Task: estimate the DFT-PBEsol result for monoclinic Nb1 Pd6 Pt2(100) surface (C2/m) (thickness t = 11.1 Å).
Answer: E_vac − EF 4.8 eV

Task: estimate the DFT-PBEsol result for the (110) surface of ZrPdNiSn (F-43m) (4.5 Å film).
Answer: E_vac − EF 4.2 eV

Task: estimate the DFT-PBEsol result for trigonal Au1 In2 Pd1(101̄0) surface (P3̄m1) (thickness t = 14.5 Å).
Answer: E_vac − EF 4.0 eV

Task: estimate the HSE03 result for trigonal Mo2 Ti1(0001) surface (P3̄m1) (thickness t = 8.3 Å).
Answer: E_vac − EF 3.7 eV

Q: What does DFT (r2SCAN) give for cubic Ir1 Mg1 Ta1 Zn1(110) surface (F4̄3m) (thickness t = 13.3 Å)?
A: The E_vac − EF is 4.4 eV.

Task: estimate the DFT (r2SCAN) result for rhombohedral Ag1 Al3 Cu3(112̄0) surface (R3m) (thickness t = 4.1 Å) (remark: doubtful: the cells may differ in a second way, such as a distortion that only some of them made, so their differences needn't come from the stated change).
Answer: E_vac − EF 4.4 eV

Q: What does r2SCAN+rVV10 give for trigonal Co3 Ni2 Pd1(112̄0) surface (P3m1) (thickness t = 3.8 Å)?
A: The E_vac − EF is 4.4 eV.

Task: estimate the DFT-PBEsol result for tetragonal ordered Nb₂W₀.₅Mo₂.₅(110) surface (P4/mmm) (thickness t = 4.5 Å).
Answer: E_vac − EF 4.5 eV

Task: estimate the DFT-PBEsol result for the (11-20) surface of Ta3TiC4 (R-3m) (7.8 Å film).
Answer: E_vac − EF 4.0 eV

Q: What does DFT (r2SCAN) give for tetragonal Ca1 Fe2 Si2(101) surface (I4/mmm) (thickness t = 10.8 Å)?
A: The E_vac − EF is 4.6 eV.

Q: What does DFT-PBEsol give for monoclinic In1 Pt5(010) surface (C2/m) (thickness t = 8.5 Å)?
A: The E_vac − EF is 5.3 eV.

Q: What does WC give for the (110) surface of Mo8Ru (I4/mmm) (13.2 Å film)?
A: The E_vac − EF is 4.5 eV.

Q: What does r2SCAN+SOC give for the (110) surface of VCrFe2 (F-43m) (4.0 Å film) (remark: doubtful)?
A: The E_vac − EF is 4.7 eV.

Task: estimate the HISS result for the (100) surface of ZrCo4Ge6 (I-42m) (9.2 Å film).
Answer: E_vac − EF 4.5 eV

Task: estimate the rev-vdW-DF2 result for orthorhombic C1 Hf3 Sb1(100) surface (Cmcm) (thickness t = 3.5 Å).
Answer: E_vac − EF 3.5 eV

Q: What does DFT-PBEsol give for tetragonal Ag1 Ga1 Zn1(110) surface (I4mm) (thickness t = 12.2 Å)?
A: The E_vac − EF is 4.3 eV.

Q: What does r2SCAN+D3(BJ)-ATM+SOC give for monoclinic Au3 Si2 Sr1(100) surface (C2/m) (thickness t = 21.9 Å)?
A: The E_vac − EF is 3.7 eV.

Q: What does mBEEF give for the (100) surface of HfTiTa2Ge2 (I4mm) (7.6 Å film)?
A: The E_vac − EF is 4.2 eV.

Q: What does HISS give for hexagonal Ga2 Hf1 Pt4 Y1(112̄0) surface (P6̄m2) (thickness t = 8.6 Å)?
A: The E_vac − EF is 4.4 eV.

Q: What does HISS give for orthorhombic C3 Ge1 Si3 Sn1(010) surface (Amm2) (thickness t = 13.8 Å)?
A: The E_vac − EF is 5.1 eV.

Q: What does AM05 give for monoclinic Ni3 Si4(010) surface (C2/m) (thickness t = 7.2 Å)?
A: The E_vac − EF is 4.8 eV.

Task: estimate the HISS result for monoclinic Au6 Hf1 Mg5(100) surface (C2/m) (thickness t = 20.9 Å).
Answer: E_vac − EF 4.2 eV

Q: What does DFT (r2SCAN) give for rhombohedral Cu2 Ni1 Rh1(112̄0) surface (R3̄m) (thickness t = 3.9 Å)?
A: The E_vac − EF is 4.4 eV.

Q: What does optB88-vdW give for orthorhombic Ge2 Si2 Ti5 W1(010) surface (Cmmm) (thickness t = 8.7 Å)?
A: The E_vac − EF is 3.9 eV.

Q: What does WC give for tetragonal Cu1 Sb1 Ti1(001) surface (I4/mmm) (thickness t = 13.4 Å)?
A: The E_vac − EF is 3.8 eV.

Task: estimate the DFT-PBEsol result for the (100) surface of Zr4NiGa (I422) (6.7 Å film).
Answer: E_vac − EF 3.3 eV

Task: estimate the DFT (r2SCAN) result for tetragonal Pt2 Ru1(001) surface (I4/mmm) (thickness t = 5.8 Å).
Answer: E_vac − EF 5.5 eV

Q: What does PBEsol+D4 give for the (100) surface of CaAl4 (I4/mmm) (6.4 Å film)?
A: The E_vac − EF is 4.1 eV.

Q: What does r2SCAN+SOC give for trigonal C2 Ti1 W1(101̄0) surface (P31m) (thickness t = 5.9 Å)?
A: The E_vac − EF is 5.1 eV.

Task: estimate the optB86b-vdW result for the (100) surface of NbIr2Cu (I4/mmm) (7.9 Å film).
Answer: E_vac − EF 4.8 eV

Q: What does DFT-PBEsol give for tetragonal Hf5 Mn1 Sb2(101) surface (I4/mcm) (thickness t = 9.8 Å)?
A: The E_vac − EF is 3.8 eV.

Q: What does hybrid DFT (HSE06) give for tetragonal Fe2 Rh1 Zr3(110) surface (P4/mmm) (thickness t = 9.0 Å) (remark: doubtful)?
A: The E_vac − EF is 4.0 eV.